HSE06 run on orthorhombic TiWNb2O8 [Cmmm], (100) slab, 10.2 Å film finished: electron work function = 3.9 eV
HSE06 run on InRuSc, (10-10) thin film, about 11 Å thick (on the ordered crystal's own axes) finished: electron work function = 4.2 eV
HSE06 run on tetragonal AuPt5V4 [P4/mmm], (110) slab, 5.7 Å film finished: electron work function = 4.8 eV
PBEsol run on Ni8Cu3 [C2/m], (100) surface, 3.8 Å film finished: electron work function = 4.9 eV
PBEsol run on rhombohedral GaZnAg2Ca4 [R-3m], (11-20) slab, 7.7 Å film finished: electron work function = 3.2 eV
HISS run on tetragonal Ga5Co4Rh [P4/mmm], (110) slab, 6.1 Å film (remark: doubtful) finished: electron work function = 4.5 eV
WC run on monoclinic Ni6CoFe3 [P2_1/m], (010) slab, 4.0 Å film finished: electron work function = 4.7 eV
PBEsol run on rhombohedral Rh4YMgSb2 [R-3m], (11-20) slab, 6.7 Å film (remark: doubtful: this method may have relaxed the cell to another structure than the given one) finished: electron work function = 4.0 eV
HSE06 run on Co2Ge (dicobalt germanide), (100) thin film, about 7 Å thick, with Ir for the outermost Co (remark: doubtful: the run may have ended in a false, metastable or unconverged electronic or spin state) finished: electron work function = 4.9 eV
r2SCAN run on hexagonal In2PAs [P-6m2], (11-20) slab, 5.8 Å film finished: electron work function = 5.2 eV
HSE06 run on monoclinic Al5TaTi4 [P2/m], (110) slab, 7.7 Å film finished: electron work function = 3.8 eV
PBEsol run on monoclinic SnAg5Se6 [C2/m], (010) slab, 5.8 Å film finished: electron work function = 4.8 eV
r2SCAN+rVV10 run on monoclinic Cu8AgPt3 [C2/m], (001) slab, 12.8 Å film (remark: doubtful: the cells may differ in a second way, such as a distortion that only some of them made, so their differences needn't come from the stated change) finished: electron work function = 4.9 eV
r2SCAN+rVV10 run on trigonal Zn2Ni3Ti [P-3m1], (10-10) slab, 10.6 Å film finished: electron work function = 4.0 eV
r2SCAN run on Ni2ZrMg, (110) thin film, about 9 Å thick finished: electron work function = 3.9 eV
r2SCAN run on VWSn [I4/mmm], (101) surface, 9.4 Å film finished: electron work function = 3.9 eV